We ran r2SCAN ΔSCF on an In atom (neighbours O at 2.08, 2.14, 2.26, 2.33 and 2.41 Å; H at 1.78 Å; nearest metal Ga at 2.92 Å; 1.78 Å from the defect) at interstitial H (charge -1; as H on metal; nearest metals In at 1.8 Å, Ga at 2.1 Å, In at 2.3 Å, Ga at 3.3 Å and In at 3.4 Å) in amorphous oxide of In and Ga in the atomic ratio 1:1 (remark: not checked against measurements; a learned potential made the glass; usually not the lowest form at this charge; without the cell's charged background, about 0.2 eV higher per unit of positive charge) and found that its core-level In 3d binding-energy shift (relative to its element's mean in the defect-free film) is -0.46 eV.

When an In atom (neighbours O at 2.07, 2.10, 2.18, 2.20, 2.35 and 2.49 Å; nearest metal In at 2.94 Å; 3.03 Å from the defect) at interstitial H (charge +1; as a hydroxyl; nearest metals In at 2.6 Å, In at 2.6 Å, In at 2.9 Å, In at 3.0 Å and In at 3.2 Å) in In2O3 (amorphous) is calculated with LAK ΔSCF on r2SCAN geometries (remark: not checked against measurements; a learned potential made the glass; without the cell's charged background, about 0.2 eV higher per unit of positive charge), the core-level In 3d binding-energy shift (relative to its element's mean in the defect-free film) is 0.38 eV.

When an In atom (neighbours O at 2.07, 2.07, 2.11, 2.16 and 2.36 Å; nearest metal Zn at 3.11 Å; 2.34 Å from the defect) at an O vacancy (charge +2; the missing O was bonded to 4 In; nearest metals In at 2.0 Å, In at 2.1 Å, In at 2.3 Å, In at 2.6 Å and In at 3.4 Å) in amorphous oxide of In and Zn in the atomic ratio 2:1 is calculated with LAK ΔSCF on r2SCAN geometries (remark: not checked against measurements; a learned potential made the glass; without the cell's charged background, about 0.2 eV higher per unit of positive charge), the core-level In 3d binding-energy shift (relative to its element's mean in the defect-free film) is 0.15 eV.

When an In atom (neighbours O at 2.01, 2.08, 2.23 and 2.31 Å; H at 1.84 Å; nearest metal Ga at 3.10 Å; 1.84 Å from the defect) at an O vacancy holding two H (charge +2; as one H on metal and a hydroxyl; the missing O was bonded to 3 In; nearest metals In at 2.0 Å, In at 2.2 Å, In at 2.2 Å, Ga at 3.0 Å and Zn at 3.1 Å) in amorphous In-Ga-Zn-O (In:Ga:Zn = 4:2:3) is calculated with HSE06 ΔSCF on r2SCAN geometries (remark: not checked against measurements; a learned potential made the glass; without the cell's charged background, about 0.2 eV higher per unit of positive charge), the core-level In 3d binding-energy shift (relative to its element's mean in the defect-free film) is 0.46 eV.

We ran LAK ΔSCF on r2SCAN geometries on an In atom (neighbours O at 2.09, 2.15, 2.17, 2.20 and 2.30 Å; nearest metal In at 3.20 Å) in amorphous In-Ga-Zn-O (In:Ga:Zn = 3:1:1) (no defects, quench #3) (remark: not checked against measurements; a learned potential made the glass) and found that its core-level In 3d binding-energy shift (relative to its element's mean in the defect-free film) is 0.45 eV.

When an In atom (with a share of the trapped electrons; neighbours O at 2.15, 2.18 and 2.19 Å; nearest metal Ga at 2.77 Å; 1.6 Å from the defect) at an O vacancy (charge 0; the missing O was bonded to 1 In and 1 Ga; nearest metals In at 1.6 Å, Ga at 1.6 Å, In at 3.2 Å, Zn at 3.6 Å and Ga at 3.8 Å) in reduced-density amorphous InGaZnO4 (ρ = 4.75 g cm⁻³) is calculated with HSE06 ΔSCF on r2SCAN geometries (remark: not checked against measurements; a learned potential made the glass), the core-level In 3d binding-energy shift (relative to its element's mean in the defect-free film) is 0.19 eV.

We ran r2SCAN ΔSCF on an In atom (neighbours O at 2.13, 2.17, 2.18, 2.19, 2.25 and 2.26 Å; nearest metal In at 2.99 Å; 2.72 Å from the defect) at interstitial H (charge +1; as a hydroxyl; nearest metals Zn at 2.5 Å, Zn at 2.6 Å, In at 2.7 Å, In at 2.8 Å and Ga at 2.9 Å) in amorphous In-Ga-Zn oxide (In:Ga:Zn = 1:1:2) (remark: not checked against measurements; a learned potential made the glass; includes a lasting rearrangement of the glass; without the cell's charged background, about 0.2 eV higher per unit of positive charge) and found that its core-level In 3d binding-energy shift (relative to its element's mean in the defect-free film) is 0.17 eV.

We ran r2SCAN ΔSCF on an In atom (neighbours O at 1.97, 2.11, 2.12, 2.23 and 2.26 Å; nearest metal Zn at 3.07 Å) in amorphous In-Ga-Zn-O (In:Ga:Zn = 1:1:4) (no defects, quench #1) (remark: not checked against measurements; a learned potential made the glass) and found that its core-level In 3d binding-energy shift (relative to its element's mean in the defect-free film) is -0.31 eV.

When an In atom (with a share of the trapped electrons; neighbours O at 2.04, 2.11 and 2.16 Å; nearest metal In at 2.84 Å; 3.18 Å from the defect) at interstitial H (charge -1; as a hydroxyl; nearest metals In at 2.6 Å, In at 2.6 Å, In at 2.7 Å, Ga at 2.8 Å and Ga at 2.9 Å) in amorphous oxide of In and Ga in the atomic ratio 3:1 is calculated with HSE06 ΔSCF on r2SCAN geometries (remark: not checked against measurements; a learned potential made the glass; it may ionize in a larger cell; metals trap two of the electrons, and in HSE06 such forms are almost never as stable as charge +1; without the cell's charged background, about 0.2 eV higher per unit of positive charge), the core-level In 3d binding-energy shift (relative to its element's mean in the defect-free film) is -0.59 eV.

When an In atom (with a share of the trapped electrons; neighbours O at 2.15, 2.19, 2.32, 2.44 and 2.61 Å; nearest metal In at 2.83 Å; 2.63 Å from the defect) at interstitial H (charge -1; as a hydroxyl; nearest metals Ga at 2.3 Å, In at 2.4 Å, In at 2.6 Å, Zn at 2.7 Å and In at 2.9 Å) in amorphous In-Ga-Zn-O (In:Ga:Zn = 2:1:2) is calculated with HSE06 ΔSCF on r2SCAN geometries (remark: not checked against measurements; a learned potential made the glass; metals trap two of the electrons, and in HSE06 such forms are almost never as stable as charge +1; without the cell's charged background, about 0.2 eV higher per unit of positive charge), the core-level In 3d binding-energy shift (relative to its element's mean in the defect-free film) is -0.26 eV.

When an In atom (bonded to 3 As at 2.55 to 2.56 Å; 4.2 Å from the defect's centre; 5.7 Å into the In0.5Ga0.5As from the interface) at O on As's site with added H (charge +2; 3.0 Å into the In0.5Ga0.5As from the interface) in a stack of Al2O3 on In0.5Ga0.5As(001) (As-term.) is calculated with PBEsol ΔSCF on HSE06 geometries (remark: atoms' shifts narrowly missed their lab check; one small model of the interface; the alloy is an ordered stand-in), the core-level In 3d binding-energy shift (relative to the mean line inside the In0.5Ga0.5As without the defect) is 0.69 eV, the initial-state part of the In 3d shift (relative to the mean line inside the In0.5Ga0.5As without the defect) is 0.75 eV and the final-state (screening) part of the In 3d shift (relative to the mean line inside the In0.5Ga0.5As without the defect) is -0.06 eV.

When an In atom (neighbours O at 2.06, 2.08, 2.15, 2.20, 2.25 and 2.57 Å; nearest metal In at 3.13 Å) in amorphous oxide of In and Ga in the atomic ratio 2:1 (no defects, quench #1) is calculated with HSE06 ΔSCF on r2SCAN geometries (remark: not checked against measurements; a learned potential made the glass), the core-level In 3d binding-energy shift (relative to its element's mean in the defect-free film) is -0.05 eV.

We ran LAK ΔSCF on r2SCAN geometries on an In atom (with a share of the trapped electrons; neighbours O at 2.05, 2.10 and 2.24 Å; nearest metal Ga at 2.62 Å; 2.09 Å from the defect) at an O vacancy holding one H (charge -1; as H on metal; the missing O was bonded to 2 In, 1 Ga and 1 Zn; nearest metals Ga at 2.1 Å, In at 2.1 Å, Zn at 2.4 Å, In at 2.5 Å and In at 3.6 Å) in amorphous In-Ga-Zn-O (In:Ga:Zn = 3:2:1) (remark: not checked against measurements; a learned potential made the glass; metals trap two of the electrons, and in HSE06 such forms are almost never as stable as charge +1; includes a lasting rearrangement of the glass; without the cell's charged background, about 0.2 eV higher per unit of positive charge) and found that its core-level In 3d binding-energy shift (relative to its element's mean in the defect-free film) is -0.09 eV.

We ran LAK ΔSCF on r2SCAN geometries on an In atom (neighbours O at 2.10, 2.11, 2.13, 2.14 and 2.28 Å; nearest metal Zn at 3.10 Å; 3.76 Å from the defect) at interstitial H (charge +1; as a hydroxyl; nearest metals Ga at 2.3 Å, Ga at 2.5 Å, Ga at 2.6 Å, In at 2.7 Å and In at 3.5 Å) in amorphous In-Ga-Zn oxide (In:Ga:Zn = 2:2:1) (remark: not checked against measurements; a learned potential made the glass; includes a lasting rearrangement of the glass; without the cell's charged background, about 0.2 eV higher per unit of positive charge) and found that its core-level In 3d binding-energy shift (relative to its element's mean in the defect-free film) is 0.09 eV.

We ran r2SCAN ΔSCF on an In atom (with a share of the trapped electrons; neighbours O at 2.17, 2.20, 2.34 and 2.45 Å; nearest metal Zn at 2.68 Å; 2.53 Å from the defect) at interstitial H (charge -1; as a hydroxyl; nearest metals Zn at 2.5 Å, Zn at 2.5 Å, In at 2.5 Å, Zn at 2.6 Å and Zn at 2.8 Å) in amorphous oxide of In and Zn in the atomic ratio 1:2 (remark: not checked against measurements; a learned potential made the glass; metals trap two of the electrons, and in HSE06 such forms are almost never as stable as charge +1; without the cell's charged background, about 0.2 eV higher per unit of positive charge) and found that its core-level In 3d binding-energy shift (relative to its element's mean in the defect-free film) is 0.06 eV.

When an In atom (with a share of the trapped electrons; neighbours O at 2.05, 2.10, 2.16 and 2.28 Å; nearest metal In at 2.77 Å; 5.5 Å from the defect) at interstitial H (charge -1; as a hydroxyl; nearest metals In at 2.5 Å, In at 2.6 Å, In at 2.8 Å, In at 2.8 Å and Zn at 3.4 Å) in amorphous In-Ga-Zn-O (In:Ga:Zn = 10:1:1) is calculated with HSE06 ΔSCF on r2SCAN geometries (remark: not checked against measurements; a learned potential made the glass; it may ionize in a larger cell; metals trap two of the electrons, and in HSE06 such forms are almost never as stable as charge +1; without the cell's charged background, about 0.2 eV higher per unit of positive charge), the core-level In 3d binding-energy shift (relative to its element's mean in the defect-free film) is -1.05 eV.

When an In atom (neighbours O at 2.09, 2.18, 2.20, 2.22, 2.24 and 2.25 Å; nearest metal Zn at 2.79 Å) in amorphous oxide of In and Zn in the atomic ratio 1:5 (no defects, quench #1) is calculated with HSE06 ΔSCF on r2SCAN geometries (remark: not checked against measurements; a learned potential made the glass), the core-level In 3d binding-energy shift (relative to its element's mean in the defect-free film) is -0.31 eV.

When an In atom (neighbours O at 2.16, 2.20, 2.22, 2.23 and 2.23 Å; H at 1.90 Å; nearest metal In at 3.19 Å; 1.9 Å from the defect) at an O vacancy holding two H (charge 0; as two H on metals; the missing O was bonded to 4 In; nearest metals In at 2.1 Å, In at 2.1 Å, In at 2.3 Å, In at 2.5 Å and In at 3.5 Å) in amorphous oxide of In and Zn in the atomic ratio 1:1 is calculated with HSE06 ΔSCF on r2SCAN geometries (remark: not checked against measurements; a learned potential made the glass; includes a lasting rearrangement of the glass), the core-level In 3d binding-energy shift (relative to its element's mean in the defect-free film) is 0.09 eV.

We ran r2SCAN ΔSCF on an In atom (neighbours O at 2.13, 2.13, 2.20, 2.20 and 2.58 Å; H at 1.88 Å; nearest metal In at 3.16 Å; 1.88 Å from the defect) at an O vacancy holding two H (charge 0; as two H on metals; the missing O was bonded to 1 In and 2 Zn; nearest metals Zn at 2.2 Å, In at 2.2 Å, Zn at 2.4 Å, In at 2.9 Å and Zn at 3.2 Å) in amorphous In-Ga-Zn oxide (In:Ga:Zn = 2:1:3) (remark: not checked against measurements; a learned potential made the glass) and found that its core-level In 3d binding-energy shift (relative to its element's mean in the defect-free film) is 0.13 eV.

When an In atom (with a share of the trapped electrons; neighbours O at 2.16, 2.18, 2.19, 2.23 and 2.65 Å; nearest metal In at 2.83 Å; 5.0 Å from the defect) at interstitial H (charge -1; as a hydroxyl; nearest metals Zn at 2.3 Å, In at 2.6 Å, In at 2.7 Å, In at 3.0 Å and In at 3.0 Å) in amorphous In-Ga-Zn-O (In:Ga:Zn = 2:1:1) is calculated with LAK ΔSCF on r2SCAN geometries (remark: not checked against measurements; a learned potential made the glass; it may ionize in a larger cell; metals trap two of the electrons, and in HSE06 such forms are almost never as stable as charge +1; without the cell's charged background, about 0.2 eV higher per unit of positive charge), the core-level In 3d binding-energy shift (relative to its element's mean in the defect-free film) is -0.82 eV.

When an In atom (neighbours O at 2.15, 2.15, 2.16, 2.18, 2.20 and 2.25 Å; nearest metal Ga at 3.14 Å; 2.71 Å from the defect) at interstitial H (charge +1; as a hydroxyl; nearest metals Zn at 2.2 Å, Zn at 2.3 Å, In at 2.7 Å, In at 2.7 Å and In at 2.8 Å) in amorphous In-Ga-Zn-O (In:Ga:Zn = 4:1:1) is calculated with LAK ΔSCF on r2SCAN geometries (remark: not checked against measurements; a learned potential made the glass; includes a lasting rearrangement of the glass; without the cell's charged background, about 0.2 eV higher per unit of positive charge), the core-level In 3d binding-energy shift (relative to its element's mean in the defect-free film) is 0.18 eV.

We ran HSE06 ΔSCF on r2SCAN geometries on In on Sn's site next to Sb on Sn's site in rutile SnO2 (space group P42/mnm) (charge 0, atom: In with 6 O at 2.11 to 2.19 Å, part of the defect) (remark: such values missed their lab check, which had only other elements) and found that its core-level In 3d binding-energy shift (relative to In on Sn's site at charge -1) is 0.53 eV.

We ran LAK ΔSCF on r2SCAN geometries on an In atom (neighbours O at 2.05, 2.12 and 2.16 Å; H at 1.71 and 2.39 Å; nearest metal Zn at 2.99 Å; 1.71 Å from the defect) at an O vacancy holding two H (charge 0; as two H on metals; the missing O was bonded to 3 In and 1 Ga; nearest metals Ga at 1.9 Å, In at 2.3 Å, In at 2.3 Å, In at 2.4 Å and In at 3.5 Å) in amorphous In-Ga-Zn-O (In:Ga:Zn = 5:1:3) (remark: not checked against measurements; a learned potential made the glass) and found that its core-level In 3d binding-energy shift (relative to its element's mean in the defect-free film) is 0.28 eV.

We ran HSE06 ΔSCF on r2SCAN geometries on an In atom (neighbours O at 2.14, 2.16, 2.17, 2.26 and 2.29 Å; H at 1.88 Å; nearest metal Zn at 3.18 Å; 1.88 Å from the defect) at an O vacancy holding two H (charge 0; as two H on metals; the missing O was bonded to 2 In and 1 Ga; nearest metals Ga at 1.8 Å, In at 2.1 Å, In at 2.4 Å, Ga at 3.4 Å and Zn at 3.5 Å) in amorphous In-Ga-Zn oxide (In:Ga:Zn = 3:1:2) (remark: not checked against measurements; a learned potential made the glass) and found that its core-level In 3d binding-energy shift (relative to its element's mean in the defect-free film) is -0.20 eV.